| compound | symmetry | method | result |
|---|---|---|---|
| monoclinic KCrGeS3 | P21/m, no. 11 | r2SCAN | electron density of states mass 1.1 m_e; effective density of conduction states at 300 K 3.1e+19 per cm³; distance to the next conduction band of its spin 0.01 eV; distance to the conduction bottom of the other spin 0.43 eV; hole mass 1.0 m_e; hole density of states mass 1.5 m_e |
| hexagonal Ce3MgAlS7 | P63, no. 173 | r2SCAN | electron density of states mass 15 m_e; effective density of conduction states at 300 K 1.5e+21 per cm³; distance to the next conduction band of its spin 0.00 eV; distance to the conduction bottom of the other spin 0.56 eV; hole density of states mass 35 m_e; effective density of valence states at 300 K 5.3e+21 per cm³ |
| orthorhombic YCmS3 | Cmcm, no. 63 | r2SCAN | electron density of states mass 0.63 m_e; effective density of conduction states at 300 K 1.3e+19 per cm³; distance to the next conduction band of its spin 0.58 eV; hole mass 0.76 m_e; hole density of states mass 0.92 m_e; effective density of valence states at 300 K 2.2e+19 per cm³ |
| CsKPtP2 | Cmcm | r2SCAN+rVV10 | electron density of states mass 2.9 m_e; effective density of conduction states at 300 K 1.2e+20 per cm³; distance to the next conduction band 0.31 eV; hole mass 0.61 m_e; hole density of states mass 3.0 m_e; effective density of valence states at 300 K 1.3e+20 per cm³ |
| monoclinic BaBeTiO4 | Cm, no. 8 | r2SCAN | electron density of states mass 2.2 m_e; effective density of conduction states at 300 K 8.5e+19 per cm³; distance to the next conduction band 0.20 eV; hole mass 2.2 m_e; hole density of states mass 3.2 m_e; effective density of valence states at 300 K 1.5e+20 per cm³ |
| orthorhombic Tl2CdBr4 | Pbam, no. 55 | r2SCAN+rVV10 | electron density of states mass 1.3 m_e; effective density of conduction states at 300 K 3.9e+19 per cm³; distance to the next conduction band 0.00 eV; hole mass 1.6 m_e; hole density of states mass 2.4 m_e; effective density of valence states at 300 K 9.1e+19 per cm³ |
| tetragonal Sr2MnTeO6 | I4/m, no. 87 | r2SCAN+U | electron density of states mass 0.43 m_e; effective density of conduction states at 300 K 7.1e+18 per cm³; distance to the next conduction band of its spin 1.70 eV; hole mass 1.1 m_e; hole density of states mass 2.5 m_e; effective density of valence states at 300 K 9.9e+19 per cm³ |
| Cs4Ag6S5 | P31m | r2SCAN+rVV10 | electron density of states mass 1.6 m_e; effective density of conduction states at 300 K 4.9e+19 per cm³; distance to the next conduction band 0.20 eV; hole mass 2.3 m_e; hole density of states mass 3.5 m_e; effective density of valence states at 300 K 1.6e+20 per cm³ |
| orthorhombic CoCl2·H2O | Pna21, no. 33 | r2SCAN+U+rVV10 | electron density of states mass 21 m_e; effective density of conduction states at 300 K 2.4e+21 per cm³; distance to the next conduction band of its spin 0.00 eV; hole mass 1.5 m_e; hole density of states mass 4.3 m_e; effective density of valence states at 300 K 2.2e+20 per cm³ |
| C11H11ClNO5Re | Pc | r2SCAN+rVV10 | electron density of states mass 3.2 m_e; effective density of conduction states at 300 K 1.4e+20 per cm³; distance to the next conduction band 0.13 eV; hole density of states mass 21 m_e; effective density of valence states at 300 K 2.5e+21 per cm³; distance to the next valence band 0.00 eV |
| tetragonal Sr4MnF10 | I4/m, no. 87 | r2SCAN+U | electron density of states mass 0.35 m_e; effective density of conduction states at 300 K 5.2e+18 per cm³; distance to the next conduction band of its spin 1.90 eV; distance to the conduction bottom of the other spin 0.42 eV; hole mass 16 m_e; hole density of states mass 12 m_e |
| triclinic Gd4Cr4O11 | P1, no. 1 | r2SCAN+U | electron density of states mass 3.2 m_e; effective density of conduction states at 300 K 1.4e+20 per cm³; distance to the next conduction band of its spin 0.09 eV; distance to the conduction bottom of the other spin 0.01 eV; hole mass 2.4 m_e; hole density of states mass 5.6 m_e |